First-principles data

formula	space group	method	result
Na4CrSeCl3	P4/nmm, No. 129	r²SCAN	maximum magnetic moment on an individual atom 3.70 μB; saturation magnetic polarisation Js 0.00 T; ferromagnetic stabilization energy relative to the lowest competing magnetic order -617 meV per magnetic atom
Hf2FeP2	P6_3/mmc, No. 194	r²SCAN	mean atomic volume 15.6 Å³ per atom